Computed values

## K4CaSi3O9 (Ama2)
r2SCAN results
electron effective mass along c: 0.49 m_e
electron effective mass along b: 0.49 m_e
electron effective mass along the a axis: 0.50 m_e

## Ag2GaBSe4 (I-4)
r2SCAN results
electron eff. mass (ab plane): 0.14 m_e
electron effective mass along c: 0.13 m_e

## KTiVBr6 (C2/c)
r²SCAN+U+rVV10 results
electron effective mass at 5° from the normal to the bc plane: 9.0 m_e
electron effective mass along a direction 5° from [001]: 47 m_e

## Rb2MgBe2Se4 (C2/m)
r2SCAN results
electron effective mass along b: 0.34 m_e
electron m* at 2° relative to the a axis: 0.43 m_e
me* at 2° from the ab-plane normal: 0.85 m_e

## Cs2TaClF6 (C2/m)
r2SCAN results
electron effective mass along b: 50 m_e

## NaAsP2O8 (C2/m)
r2SCAN results
electron effective mass along b: 0.60 m_e
electron effective mass along the a axis: 1.9 m_e

## C16H32N4O8S2 (P-1)
r²SCAN+rVV10 results
electron m* at 10° relative to the a axis: 22 m_e

## magnesium tellurite (MgTeO3) (Pnma)
r2SCAN results
electron effective mass along b: 0.67 m_e
electron effective mass along c: 1.5 m_e
electron effective mass along the a axis: 2.3 m_e

## MnTiV4O12 (C2)
r²SCAN+U results
effective electron mass at 5° to the [10−1] direction: 2.1 m_e
electron effective mass along b: 2.9 m_e
me* at 29° from the ab-plane normal: 3.8 m_e

## SrPdTe (I41md)
r²SCAN+rVV10 results
electron eff. mass (ab plane): 0.65 m_e

## BSeF (R3m)
r²SCAN+rVV10 results
electron eff. mass (ab plane): 0.26 m_e
electron effective mass along c: 8.9 m_e

## Ca5Ge2N6 (C2/m)
r2SCAN results
electron effective mass at 25° from the normal to the bc plane: 0.32 m_e
electron effective mass along b: 0.37 m_e
effective mass of electrons in the [10−1] direction: 0.39 m_e

## barium orthogermanate (Ba2GeO4) (Pnma)
r2SCAN results
electron effective mass along the a axis: 0.52 m_e
electron effective mass along b: 0.54 m_e
electron effective mass along c: 0.59 m_e

## C8H24Ge4MnN2S10 (I-4)
r²SCAN+rVV10 results
electron eff. mass (ab plane): 5.1 m_e
electron effective mass along c: 3.5 m_e

## CN (Pnnm)
r2SCAN results
electron effective mass along b: 0.54 m_e
electron effective mass along c: 1.1 m_e
electron effective mass along the a axis: 3.2 m_e

## Rb3Ca2HgF9 (P-3m1)
r2SCAN results
electron eff. mass (ab plane): 1.1 m_e
electron effective mass along c: 1.2 m_e

## Er2(SeO3)3 (P-1)
r2SCAN results
effective electron mass at 23° to the [11−1] direction: 1.3 m_e
effective electron mass at 21° to the [1−11] direction: 1.9 m_e
effective electron mass at 2° to the [011] direction: 4.0 m_e

## Ba5(BO3)3Cl (C2221)
r2SCAN results
electron effective mass along c: 0.62 m_e
electron effective mass along b: 0.71 m_e
electron effective mass along the a axis: 0.81 m_e

## Cs3TmAc2Se6 (C2/m)
r²SCAN+rVV10 results
electron effective mass along b: 0.49 m_e
me* (⊥ bc): 0.50 m_e
electron effective mass along c: 0.59 m_e

## Na2MoCl6 (R-3)
r²SCAN+U+rVV10 results
electron eff. mass (ab plane): 2.5 m_e
electron effective mass along c: 3.2 m_e

## KLiBeH4 (P21/m)
r2SCAN results
me* at 4° from the ab-plane normal: 0.91 m_e
electron effective mass along b: 1.3 m_e
electron m* at 4° relative to the a axis: 1.4 m_e

## Na2SiSe4 (C2/m)
r²SCAN+rVV10 results
electron effective mass at 6° from the normal to the bc plane: 0.29 m_e
electron effective mass along b: 1.1 m_e
electron effective mass along a direction 6° from [001]: 1.7 m_e

## Ca4CrN4 (P-1)
r2SCAN results
effective electron mass at 30° to the [1−1−1] direction: 0.64 m_e
effective electron mass at 29° to the b* axis: 1.2 m_e
effective electron mass at 4° to the [101] direction: 3.4 m_e

## EuBS3O12 (C2/c)
r2SCAN results
me* at 2° from the ab-plane normal: 17 m_e
electron effective mass along b: 28 m_e

## Cs2LiRhCl6 (P-3m1)
r²SCAN+rVV10 results
electron eff. mass (ab plane): 1.7 m_e
electron effective mass along c: 39 m_e

## Rb2Sn2SeS2 (C2/m)
r²SCAN+rVV10 results
electron m* at 4° relative to the a axis: 0.67 m_e
electron effective mass along b: 0.96 m_e
me* at 4° from the ab-plane normal: 2.4 m_e

## LiV3Co4Sb4 (I-42m)
r2SCAN results
electron eff. mass (ab plane): 1.2 m_e
electron effective mass along c: 0.73 m_e

## C16H15NO4S (P-1)
r²SCAN+rVV10 results
effective electron mass at 13° to the b* axis: 2.5 m_e
electron effective mass along a direction 11° from [001]: 9.5 m_e
electron effective mass at 4° from the normal to the bc plane: 15 m_e

## MoO2Cl2 (Pmm2)
r²SCAN+rVV10 results
electron effective mass along the a axis: 1.6 m_e
electron effective mass along b: 4.7 m_e

## K4CeHo3O8 (R-3m)
r²SCAN+U results
electron eff. mass (ab plane): 0.81 m_e
electron effective mass along c: 0.64 m_e

## Cs4HfS4 (I-42m)
r²SCAN+rVV10 results
electron eff. mass (ab plane): 1.2 m_e
electron effective mass along c: 0.64 m_e

## Ti2At3Cl3 (P-62m)
r²SCAN+rVV10 results
electron eff. mass (ab plane): 7.8 m_e
electron effective mass along c: 5.2 m_e